{"compound": "Cr2MoO8", "space_group": "Cm", "method": "r²SCAN+U+rVV10", "K/μ": 1.86, "P-wave velocity V_P [km s⁻¹]": 5.54, "shear sound velocity [km s⁻¹]": 3.10, "average sound velocity [km s⁻¹]": 3.45, "θ_Debye [K]": 435, "minimum phonon thermal conductivity [W/(m·K)]": 1.2}
{"compound": "monoclinic C8H10O8", "space_group": "P2_1/c, monoclinic", "method": "r²SCAN+rVV10", "CBM effective mass [m_0]": 4.30}
{"compound": "orthorhombic CePtZn", "space_group": "Pnma, orthorhombic", "method": "r2SCAN", "N_5d(E_F) of Ce in states/(eV·Ce atom)": 0.96, "N_4f(E_F) of Ce in states/(eV·Ce atom)": 2.56, "N_5d(E_F) of Pt in states/(eV·Pt atom)": 0.14, "N_3d(E_F) of Zn in states/(eV·Zn atom)": 0.010}
{"compound": "tetragonal CeMo2Si2C", "space_group": "P4/mmm, tetragonal", "method": "r2SCAN", "product of resistivity and electron mean free path along the least favourable axis [×10⁻¹⁶ Ω m²]": 24.5}
{"compound": "cubic NbMnFeGa", "space_group": "F-43m, cubic", "method": "r2SCAN", "bulk elastic modulus [GPa]": 145}
{"compound": "orthorhombic Zr2IrSi2", "space_group": "Immm, orthorhombic", "method": "r2SCAN", "total DOS at the Fermi energy calculated with SOC [per eV per atom]": 0.52, "cohesive energy per atom with spin-orbit coupling (SOC) [eV atom⁻¹]": 6.45}
{"compound": "monoclinic InSb2Se", "space_group": "P2_1/m, monoclinic", "method": "r²SCAN+rVV10", "ΔE_f [eV atom⁻¹]": -0.26}
{"compound": "Na3Mg2CoO6", "space_group": "C2/m", "method": "r²SCAN+U", "E_above_hull [meV atom⁻¹]": 37, "ρ [g/cm^3]": 3.70}
{"compound": "rhombohedral BaMnF6", "space_group": "R-3m, rhombohedral", "method": "r²SCAN+U", "onset of opposite-spin states below the top of the valence band [eV]": 0.08, "energy separation between the spin-up and spin-down conduction band minima [eV]": 0.69}
{"compound": "tetragonal Sc4AsTe3", "space_group": "I4/mmm, tetragonal", "method": "r2SCAN", "mean imaginary part of the interband dielectric function from 800 to 2500 nm": 12}
{"compound": "monoclinic Hg2NiF8", "space_group": "C2/m, monoclinic", "method": "r²SCAN+U+rVV10 shifted to the HSE06 gap", "refractive index at 36° from [001] at a wavelength of 589 nm": 2.07, "n (E ∥ b, λ = 589 nm)": 2.15, "refractive index at 589 nm for light polarized at 17° to a": 2.42}
{"compound": "orthorhombic Li2HgSI2", "space_group": "Cmc2_1, orthorhombic", "method": "r²SCAN+rVV10", "m_h* along a [m_0]": 1.4, "hole effective mass along the c axis [m_0]": 4.4, "effective hole mass parallel to b [m_0]": 4.6}
{"compound": "Cu2MgMnS4", "space_group": "I-42m", "method": "r2SCAN", "ε_2^inter(0.5 eV)": 45, "ε_2^inter(0.75 eV)": 20, "ε_2^inter(1 eV)": 6.8, "ε_2^inter(1.25 eV)": 2.9, "ε_2^inter(1.5 eV)": 1.6, "ε_2^inter(2 eV)": 0.81}
{"compound": "tetragonal Sc3IrPd2", "space_group": "P4/mmm, tetragonal", "method": "r2SCAN", "ε_2^inter(0.5 eV)": 49, "ε_2^inter(0.75 eV)": 33, "ε_2^inter(1 eV)": 28, "ε_2^inter(1.25 eV)": 17, "ε_2^inter(1.5 eV)": 11, "ε_2^inter(2 eV)": 8.6}
{"compound": "tetragonal Ca2Au4Ga3Al", "space_group": "P-4m2, tetragonal", "method": "r2SCAN", "minimum gold–gallium bond distance d_min [Å]": 2.52, "minimum gold–aluminum bond distance d_min [Å]": 2.59, "minimum calcium–gallium bond distance d_min [Å]": 3.31}
{"compound": "monoclinic Ba4AgGe", "space_group": "C2/c, monoclinic", "method": "r2SCAN", "magnetic moment [μB per atom]": 0.03}